HfTaFe2 (space group P4/mmm); r2SCAN; density of states at the Fermi energy including spin-orbit interaction: 0.59 per eV per atom; E_coh (SOC): 5.78 eV/atom
Hf4ZnC2Bi (space group P-6m2); r2SCAN; density of states at the Fermi energy including spin-orbit interaction: 0.44 per eV per atom
MnPd3Pt4 (space group I4/mmm); r2SCAN; density of states at the Fermi energy including spin-orbit interaction: 0.99 per eV per atom
NbPdPt (space group Cmcm); r2SCAN; density of states at the Fermi energy including spin-orbit interaction: 0.48 per eV per atom
BaPt (space group Cmcm); r2SCAN; density of states at the Fermi energy including spin-orbit interaction: 0.08 per eV per atom
TaNi6Cu5 (space group P2/m); r2SCAN; density of states at the Fermi energy including spin-orbit interaction: 0.43 per eV per atom; E_coh (SOC): 4.57 eV/atom
Ta2IrPd (space group P4/mmm); r2SCAN; density of states at the Fermi energy including spin-orbit interaction: 0.70 per eV per atom
Ti2Ta3Rh (space group C2/m); r2SCAN; density of states at the Fermi energy including spin-orbit interaction: 0.96 per eV per atom; E_coh (SOC): 6.43 eV/atom